Crystal	Space group	Case	Method	Remark	Result
InGaZnO4 (amorphous, low density, 5.53 g/cm³)	-	O atom (bonded to 1 In, 1 Ga and 1 Zn; 3.40 Å from the defect) at an O vacancy (charge 0; the missing O was bonded to 2 In, 1 Ga and 1 Zn; nearest metals Ga at 1.4 Å, Zn at 1.6 Å, In at 2.5 Å, In at 2.9 Å and Ga at 3.1 Å)	HSE06 on r²SCAN geometries	such values missed their lab check; a learned potential made the glass	NQCC C_Q for ¹⁷O 6.01 MHz
adsorbate-free W(110)	-	C atom (bonded to 2 N, and to 3 W of the surface) of intact adsorbed 1,3-dimethylimidazol-2-ylidene, adsorbed at an areal density of 0.88/nm²	r²SCAN on r²SCAN+rVV10 geometries	-	Q_Bader of C (ground state) 0.07 e; Q_Bader of C (final state, incl. core-hole charge) -0.54 e; Bader electrons gained by the adsorbate upon core-hole creation (overestimates the charge transfer) 0.86
Cu2ZrIn	Fm-3m	r2SCAN structure	r²SCAN with spin–orbit coupling	-	areal ballistic conductance for transport normal to the (001) plane 0.534 ×10¹⁵ S/m²; areal ballistic conductance for transport normal to the (110) plane 0.566 ×10¹⁵ S/m²; areal ballistic conductance for transport normal to the (111) plane 0.603 ×10¹⁵ S/m²
gaseous GaMeBr2	-	name: dibromo(methyl)gallium	ωB97M-V//ωB97X-D3(BJ)	-	Br 4p contribution to the orbital from which the electron is removed in vertical ionisation 92 %; C 2p contribution to the orbital from which the electron is removed in vertical ionisation 6 %; RMS radius of the vertically ionized orbital 2.0 Å
isolated neutral Sc–Cs atom pair	-	spin-polarized (unrestricted), lowest state found	scalar-relativistic r²SCAN	-	net number of unpaired electrons at 0.25 Å 2; net number of unpaired electrons at 0.3 Å 2; net number of unpaired electrons at 0.4 Å 2; net number of unpaired electrons at 0.45 Å 2; net number of unpaired electrons at 0.5 Å 2; net number of unpaired electrons at 0.6 Å 2
reaction SOF(g) + e⁻ → SO⁻(g) + F(g)	-	-	CCSD(T)//ωB97X-D3(BJ)	not checked against measurements	0 K thermochemical limit for the reaction 2.52 eV
the reaction 3 Al(CH3CH(CH2)CH3)3(g) + Sc(N(CH3)2)3(g) → Al3Sc(s) + 9/2 CH3CH(CH3)CH3(g) + 9/2 CH3C(CH2)CH3(g) + 3 CH3NCH2(g) + 3/2 H2(g)	-	-	rev-vdW-DF2	this method missed its lab check, putting depositions too far uphill	reaction energy from total electronic energies 2.56 eV; free energy change of the reaction at 200 °C, 1 bar of each gas -4.70 eV; free energy change of the reaction at 300 °C, 1 bar of each gas -6.06 eV; free energy change of the reaction at 400 °C, 1 bar of each gas -7.41 eV
rutile TiO2	P4_2/mnm, tetragonal	point defect Zn_i	hybrid DFT (HSE06)	a lower state may be missing; this method missed its lab check on levels	ZPL (h⁺ capture at q = +1) 3.25 eV; dFC (hole capture, initial charge state +1) 0.90 eV; mean phonon energy ħω for hole capture at q = +1 82 meV; lower limit on the Huang–Rhys factor for hole capture by a center of charge +1 11.0; classical barrier for nonradiative hole capture in charge state +1 1.55 eV; vertical emission energy for radiative hole capture by the +1 state 2.36 eV
AlMe2Cl adsorbed on amorphous SiO2 with 4.1 F per nm²	-	associative (non-dissociative) adsorption at 0.69 nm⁻²	RPA@PBEsol//r²SCAN+rVV10	not checked against measurements; one small patch, and a learned potential made the glass; counts from the monomer, though the vapour can be largely dimers; the surface is metastable, as it has a lower form; at best metastable, as a reacted form is lower in r2SCAN+rVV10	electronic adsorption energy ΔE_ads, exothermic negative -0.49 eV
tetragonal PdBi2	-	r2SCAN lattice parameters and atomic positions	LAK + Boltzmann transport with a constant relaxation time	the same calculation in r2SCAN missed its lab check on Hall coefficients for a constant mean free path; without dispersion, so weakly bound layers or chains may lie too far apart; the lattice has imaginary phonons at 295 K in one or more functionals	initial slope dρ_H/dB of the ordinary Hall resistivity for B ∥ a at 295 K (negative if electron-like) -1.17 ×10⁻¹⁰ m³/C; ordinary weak-field Hall coefficient at 295 K with the field along the c axis (negative for electron-like carriers) -1.76 ×10⁻¹⁰ m³/C; directionally averaged low-field Hall coefficient R0 at T = 295 K -1.36 ×10⁻¹⁰ m³/C
wurtzite AlN with silicon substituted on 6.25% of cation sites and a compensating cation-vacancy concentration of 2.08% of cation sites	-	film orientation (0001), +3% biaxial strain, single quasi-random Al44Si3N48 supercell, mono-domain	DFT (r2SCAN)	not checked against measurements	C11 341 GPa; C12 91 GPa; C13 99 GPa; C33 287 GPa; C44 128 GPa
amorphous HfO2 on amorphous InGaZn4O7	-	mean line of the regular O atoms inside the amorphous InGaZn4O7 in a stack	PBEsol ΔSCF on HSE06 geometries	one small model of the interface	O 1s BE vs. amorphous InGaZn4O7 VBM (calibrated to one measured line) 529.04 eV